Calculated properties

r²SCAN+rVV10 gives Si2H6 adsorbed on bare In0.5Ga0.5As(110) (coverage 0.69 per nm², intact) (remark: the alloy is an ordered stand-in) a deformation energy of the surface of 0.02 eV, an adsorbate preparation energy of 0.06 eV, an adsorbate-slab interaction energy, excluding deformation energies of -0.68 eV and a nonlocal dispersion contribution to the adsorption energy of -0.28 eV. r²SCAN+rVV10 gives EtSH adsorbed on AlN(0001), with OH on three in four of the top Al atoms and H2O on the rest (not dissociated, surface concentration 1.00E14 cm-2) (remark: the slab has an unscreened polarization field; the surface is metastable, as it has a lower form) a deformation energy of the surface of 0.13 eV, an adsorbate preparation energy of 0.00 eV, an adsorbate-slab interaction energy, excluding deformation energies of -0.59 eV and a nonlocal dispersion contribution to the adsorption energy of -0.23 eV.